Calculated properties

Crystal  Symmetry  Case  Functional  Ionization energy [eV]
zircon-type ScVO4  -  (100) face  r2SCAN  7.9
AgZn2InS4  I-42m, no. 121  (102) face  LDA  5.9